Calculated properties

Task: estimate the r2SCAN+rVV10 result for BiRuO5 in P21.
Answer: E_form -0.95 eV per atom

Task: estimate the r2SCAN+rVV10 result for manganese(II) thiocyanate (Mn(SCN)2) in C2/m.
Answer: E_form -0.09 eV per atom